{"formula": "reaction Hf(CH3O)(MeCp)(CH3)* → Hf(CH3O)(MeCp)* + CH3* on Hf/N-terminated HfN(100)", "xc": "rev-vdW-DF2", "remark": "this method missed its lab check; the saddle has no imaginary mode on a rigid slab", "energy barrier for the surface reaction from the adsorbed initial state [eV]": 0.70}
{"formula": "CH3O* → CH3* + O* step on the (001) face of Al/Cu-terminated η2-CuAl, indexed with b < c < a", "xc": "RPBE//rev-vdW-DF2", "energy barrier for the surface reaction from the adsorbed initial state [eV]": 1.52}
{"formula": "dissociation of adsorbed MoO2Cl2 into adsorbed MoO2Cl and Cl on NH-precovered Mo(321) (12.6 NH per nm²)", "case": "supercell area of 1.11 nm²", "xc": "optB88-vdW//rev-vdW-DF2", "remark": "the same calculation in rev-vdW-DF2 missed its lab check on clean surfaces' barriers; a bond is so stretched that an adsorbate may be little more than its pieces; it may split as it lands; the saddle has no imaginary mode on a rigid slab", "energy barrier for the surface reaction from the adsorbed initial state [eV]": 0.01}
{"formula": "formation of SiH3* and H* from SiH4* on the Ni/Si-terminated NiSi(111) slab with Cl preadsorbed at an areal density of 6.9 nm⁻²", "case": "supercell area of 1.16 nm²", "xc": "RPBE//rev-vdW-DF2", "remark": "the reactant is unbound in this method, so this means little", "energy barrier for the surface reaction from the adsorbed initial state [eV]": 0.43}
{"formula": "the reaction HCOOH* → HCOO* + H* on Ru(0001) precovered with 1.3 cod per nm²", "case": "1.59 nm² cell, cod: 1,5-cyclooctadiene", "xc": "rev-vdW-DF2", "remark": "this method missed its lab check on clean surfaces' barriers", "energy barrier for the surface reaction from the adsorbed initial state [eV]": 0.15, "reverse barrier height, Eb,rev, from products at infinite separation on the surface [eV]": 1.36}
{"formula": "splitting of surface-bound Si3H8 into adsorbed SiH3SiHSiH3 and one hydrogen adatom on the silicon-terminated (112) face of tetragonal MoSi2 precovered with 5.6 iodine atoms per square nanometer", "case": "supercell area of 1.24 nm²", "xc": "optB88-vdW//rev-vdW-DF2", "remark": "the same calculation in rev-vdW-DF2 missed its lab check on clean surfaces' barriers; the surface itself rearranges; the barrier may be far too high, as the path may not begin at the reactant's lowest pose; the layer rearranges into a higher form than its reference, and a lower one may exist; the search may have missed a lower arrangement of the layer", "energy barrier for the surface reaction from the adsorbed initial state [eV]": 1.36}
{"formula": "Rh(chd)(ads) → Rh(cyclo[CH2CHCHCHCHCH])(ads) + H(ads) on Rh(100)", "case": "chd: 1,3-cyclohexadiene", "xc": "r2SCAN+rVV10//rev-vdW-DF2", "remark": "the same calculation in rev-vdW-DF2 missed its lab check", "energy barrier for the surface reaction from the adsorbed initial state [eV]": 0.79}
{"formula": "dissociation of adsorbed CH3I into CH3* and I* on Al-terminated Ni2Al3(10-11)", "xc": "r2SCAN+rVV10//rev-vdW-DF2", "remark": "the same calculation in rev-vdW-DF2 missed its lab check", "energy barrier for the surface reaction from the adsorbed initial state [eV]": 0.16, "transition-state energy referenced to the vapor-phase reactant [eV]": -0.49}
{"formula": "SiF2(CH3)2* dissociation to SiF(CH3)2* + F* at the (111) surface of platinum", "xc": "optB88-vdW//rev-vdW-DF2", "remark": "the same calculation in rev-vdW-DF2 missed its lab check", "energy barrier for the surface reaction from the adsorbed initial state [eV]": 1.25, "transition-state energy referenced to the vapor-phase reactant [eV]": 0.74}
{"formula": "reaction Al(C2H5)2(Cp)* → Al(C2H5)(Cp)* + C2H5* on Al/Cu-terminated θ-CuAl2(101)", "xc": "optB88-vdW//rev-vdW-DF2", "remark": "the same calculation in rev-vdW-DF2 missed its lab check", "energy barrier for the surface reaction from the adsorbed initial state [eV]": 0.45, "transition-state energy referenced to the vapor-phase reactant [eV]": -0.99}
{"formula": "the reaction (CH3)2NNH2* → CH3N(CH2)NH2* + H* on Ni(111)", "xc": "rev-vdW-DF2", "remark": "this method missed its lab check", "energy barrier for the surface reaction from the adsorbed initial state [eV]": 0.77, "transition-state energy referenced to the vapor-phase reactant [eV]": -0.65}
{"formula": "the reaction Ru(dmbd)(CO)* → Ru(dmbd)* + CO* on Al/Ru-terminated RuAl(110)", "case": "dmbd: 2,3-dimethylbutadiene", "xc": "optB88-vdW//rev-vdW-DF2", "remark": "the same calculation in rev-vdW-DF2 missed its lab check", "energy barrier for the surface reaction from the adsorbed initial state [eV]": 0.25}
{"formula": "bond scission in SiHCl3* giving SiHCl2* + Cl* on Si-terminated tetragonal WSi2(112) after adsorption of an additional 14.5 Si atoms nm⁻²", "case": "supercell area of 1.24 nm²", "xc": "rev-vdW-DF2", "remark": "this method missed its lab check on clean surfaces' barriers; an adsorbed state may be short-lived; the search may have missed a lower arrangement of the layer; the saddle is mainly another motion than the bond's breaking", "energy barrier for the surface reaction from the adsorbed initial state [eV]": 0.38}
{"formula": "Al(iPr-amd)(CH3)2* → Al(CH3)2* + iPr-amd* on Al-terminated NiAl(100)", "case": "iPr-amd: N,N'-diisopropylacetamidinate", "xc": "r2SCAN+rVV10//rev-vdW-DF2", "remark": "the same calculation in rev-vdW-DF2 missed its lab check", "energy barrier for the surface reaction from the adsorbed initial state [eV]": 0.69, "transition-state energy referenced to the vapor-phase reactant [eV]": -1.83}
{"formula": "the reaction SiFI* → SiF* + I* on Si-terminated HfSi(210) (axes b < c < a)", "xc": "RPBE//rev-vdW-DF2", "energy barrier for the surface reaction from the adsorbed initial state [eV]": 0.54}
{"formula": "reaction Ti(N(CH3)2)2Cl2* → Ti(CH3NCH2)(N(CH3)2)Cl2* + H* on Al-terminated Al3Ti(110) precovered with 17.1 Al per nm²", "case": "supercell area of 1.4 nm²", "xc": "RPBE//rev-vdW-DF2", "remark": "the reactant is unbound in this method, so this means little", "energy barrier for the surface reaction from the adsorbed initial state [eV]": 1.07}
{"formula": "reaction hfac* → CHC(CF3)O* + CF3CO* on Ir(100)", "case": "hfac: hexafluoroacetylacetonate", "xc": "rev-vdW-DF2", "remark": "this method missed its lab check", "energy barrier for the surface reaction from the adsorbed initial state [eV]": 0.58}
{"formula": "cleavage of Si3H8* into SiH3SiH2SiH2* + H* on a TaSi2(10-12) slab terminated by Si and pre-covered by 7.9 CH3O per nm²", "case": "supercell area of 1.53 nm²", "xc": "optB88-vdW//rev-vdW-DF2", "remark": "the same calculation in rev-vdW-DF2 missed its lab check on clean surfaces' barriers; the surface itself rearranges; the layer rearranges into a lower form than its reference; an adsorbed state may be short-lived; it may split as it lands; the layer has a lower arrangement that the search missed; counts from the reactant's rearranged layer; the top may be too high, as its layer is in a higher form than the reactant's; the search may have missed a lower arrangement of the layer; may include a further rebuilding of the surface; getting through the layer probably has a higher barrier", "energy barrier for the surface reaction from the adsorbed initial state [eV]": 1.38}
{"formula": "reaction Ti(cyclo[CCHCHCHCH])Cl3* → TiCl3* + cyclo[CCHCHCHCH]* on Si/Ti-terminated C54-TiSi2(131) (axes a < b < c)", "xc": "RPBE//rev-vdW-DF2", "remark": "an adsorbate's ring lies on the surface, and has nearly left its metal; close to its periodic image, so may depend on the cell's size; the saddle has no imaginary mode on a rigid slab; the barrier may be too low, as DFT didn't follow the whole path; the saddle is mainly another motion than the bond's breaking", "energy barrier for the surface reaction from the adsorbed initial state [eV]": 1.22}
{"formula": "TaCl* → Ta* + Cl* on Al-terminated Al3Ta(110) with 8.6 C/nm² precoverage", "case": "supercell area of 1.4 nm²", "xc": "rev-vdW-DF2", "remark": "this method missed its lab check on clean surfaces' barriers; the surface itself rearranges; the layer has a lower arrangement that the search missed; the saddle has no imaginary mode on a rigid slab; may include a further rebuilding of the surface", "energy barrier for the surface reaction from the adsorbed initial state [eV]": 0.94}
{"formula": "reaction Sc(Me-amd)Cp2* → Sc(Me-amd)(Cp)* + (Cp)* on Al/Sc-terminated Al3Sc(111) precovered with 2.0 (Cp) per nm²", "case": "2.03 nm² cell, Me-amd: N,N'-dimethylacetamidinate", "xc": "optB88-vdW//rev-vdW-DF2", "remark": "the same calculation in rev-vdW-DF2 missed its lab check on clean surfaces' barriers; the path may rise further; only an estimate, as no saddle converged", "energy barrier for the surface reaction from the adsorbed initial state [eV]": 0.68}
{"formula": "the reaction RhF6* → RhF5* + F* on Si-terminated MnP-type RhSi(011) (axes b < a < c) precovered with 7.6 I per nm²", "case": "1.58 nm² cell", "xc": "r2SCAN+rVV10//rev-vdW-DF2", "remark": "the same calculation in rev-vdW-DF2 missed its lab check on clean surfaces' barriers; the layer rearranges into a higher form than its reference, and a lower one may exist", "energy barrier for the surface reaction from the adsorbed initial state [eV]": 0.27, "difference in gas-referenced transition-state energy between the covered and clean surfaces (covered − clean) [eV]": 2.25}
{"formula": "SiCl4* → SiCl3* + Cl* on Si-terminated NbSi2(10-12) with 13.7 Si/nm² preadsorbed", "case": "supercell area of 1.53 nm²", "xc": "rev-vdW-DF2", "remark": "this method missed its lab check on clean surfaces' barriers; the layer has a lower arrangement that the search missed", "energy barrier for the surface reaction from the adsorbed initial state [eV]": 0.36, "transition-state energy referenced to the vapor-phase reactant [eV]": -0.10}
{"formula": "SiH2I2* → SiHI2* + H* step on Si-terminated CoSi2(111) at a 1,4-diisopropyl-1,4-diazabutadiene (iPr-dad) precoverage of 0.7 nm⁻²", "case": "1.49 nm² cell, iPr-dad: 1,4-diisopropyl-1,4-diazabutadiene", "xc": "optB88-vdW//rev-vdW-DF2", "remark": "the same calculation in rev-vdW-DF2 missed its lab check on clean surfaces' barriers; the saddle is mainly another motion than the bond's breaking", "energy barrier for the surface reaction from the adsorbed initial state [eV]": 0.42, "reverse barrier height, Eb,rev, from products at infinite separation on the surface [eV]": 1.54, "transition-state energy referenced to the vapor-phase reactant [eV]": -0.39}
{"formula": "reaction Ta(NH2)Cp2* → Ta(NH2)(Cp)* + (Cp)* on N-terminated ε-TaN(10-11)", "xc": "rev-vdW-DF2", "remark": "this method missed its lab check", "energy barrier for the surface reaction from the adsorbed initial state [eV]": 0.23}
{"formula": "Si3H8* dissociation to SiH3SiH2* and SiH3* on the Si-terminated NiSi2(111) surface at a precoverage of 15.6 Ni nm⁻²", "case": "supercell area of 1.15 nm²", "xc": "rev-vdW-DF2", "remark": "this method missed its lab check on clean surfaces' barriers; an adsorbate has partly split; it may split as it lands; the barrier may be far too high, as the path may not begin at the reactant's lowest pose; the saddle is mainly another motion than the bond's breaking", "energy barrier for the surface reaction from the adsorbed initial state [eV]": 0.73}
{"formula": "reaction Zr(CH3O)(MeCp)2(CH3)* → Zr(CH3O)(MeCp)2* + CH3* on Si-terminated ZrSi2(021) (axes c < a < b)", "xc": "optB88-vdW//rev-vdW-DF2", "remark": "the same calculation in rev-vdW-DF2 missed its lab check; only an estimate, as no saddle converged", "energy barrier for the surface reaction from the adsorbed initial state [eV]": 0.25, "transition-state energy referenced to the vapor-phase reactant [eV]": -1.25}
{"formula": "the reaction PH* → H* + P* on Si-terminated Mo5Si3(110)", "xc": "optB88-vdW//rev-vdW-DF2", "remark": "the same calculation in rev-vdW-DF2 missed its lab check; the barrier may be too low, as DFT didn't follow the whole path", "energy barrier for the surface reaction from the adsorbed initial state [eV]": 0.20}
{"formula": "splitting of surface-bound SiHCl3 into surface-bound SiHCl2 and Cl on the Co/Si-terminated (100) face of CoSi already carrying 13.7 adsorbed silicon atoms per square nanometer", "case": "supercell area of 1.17 nm²", "xc": "r2SCAN+rVV10//rev-vdW-DF2", "remark": "the same calculation in rev-vdW-DF2 missed its lab check on clean surfaces' barriers; the saddle is mainly another motion than the bond's breaking; the slab's lower magnetic state isn't used", "energy barrier for the surface reaction from the adsorbed initial state [eV]": 0.69, "reverse barrier height, Eb,rev, from products at infinite separation on the surface [eV]": 1.76, "transition-state energy referenced to the vapor-phase reactant [eV]": 0.24}
{"formula": "surface reaction MoO2Cl_ad → MoO2_ad + Cl_ad on Si-terminated Mo3Si(110) in the presence of 8.9 coadsorbed O per nm²", "case": "supercell area of 1.35 nm²", "xc": "RPBE//rev-vdW-DF2", "remark": "the surface itself rearranges; the layer rearranges into a higher form than its reference, and a lower one may exist; the layer has a lower arrangement that the search missed", "energy barrier for the surface reaction from the adsorbed initial state [eV]": 1.09}